Simulation summary

- ScPt₅Si (space group P4/mmm): r²SCAN enthalpy of formation -1.02 eV/atom
- Sc₂Zr₁₀Ga₄C₇I (space group R-3m): r²SCAN enthalpy of formation -0.86 eV/atom
- Ca3BeV12O32 (space group Cm): HSE06 enthalpy of formation -2.58 eV/atom
- Sr4Mg3NiO4 (space group P-4m2): r²SCAN+rVV10 enthalpy of formation -1.89 eV/atom
- Ir₄Sb₃Te₅ (space group R3): r²SCAN enthalpy of formation -0.42 eV/atom
- Ti₂Co₂GeTe (space group P-4m2): r²SCAN enthalpy of formation -0.61 eV/atom
- chalcopyrite ZGP: r²SCAN enthalpy of formation -0.29 eV/atom [experiment: formation enthalpy -96.7 kJ/mol]
- AlZrTaO₆ (space group P321): r²SCAN enthalpy of formation -3.35 eV/atom
- HgCdTeSe (space group R3m): r²SCAN+rVV10 enthalpy of formation -0.40 eV/atom
- Tl2Ce2O7 (space group Fd-3m): r²SCAN enthalpy of formation -2.23 eV/atom
- BaFeO₂ (space group P4₂/mmc): r²SCAN+U enthalpy of formation -2.23 eV/atom
- Bi2S3 (space group Ia-3): r²SCAN+rVV10 enthalpy of formation -0.39 eV/atom [experiment: Bi2S3 (bismuthinite, Pnma): formation enthalpy -143.1 kJ/mol]